DFT results

Cs3PrS3 (C2/m, No. 12) was studied in r2SCAN meta-GGA (remark: 4f moments left out), where its net spin moment equals 0.0 μB/atom.

NaCrO2(SO4) (P21/m, No. 11) was studied in r2SCAN+U, where its net spin moment equals 0.0 μB/atom.

Within r2SCAN+rVV10, NaCl-type lanthanum monobismuthide is found to have a net spin moment of 0.0 μB/atom.

Within r2SCAN meta-GGA, Rb3CuO3 (P-62m, No. 189) is found to have a net spin moment of 0.0 μB/atom.

Ga2(PO4)F3 (R3, No. 146) was studied in r2SCAN meta-GGA, where its net spin moment equals 0.0 μB/atom.

Ca5La2C (P63/mmc, No. 194) was studied in GGA-PBE, where its net spin moment equals 0.0 μB/atom.

CdMn3FeTaO8 (R3m) was studied in r2SCAN meta-GGA, where its net spin moment equals 0.7 μB/atom.

BaRe2P2 (I4/mmm, No. 139) was studied in r2SCAN meta-GGA, where its net spin moment equals 0.0 μB/atom.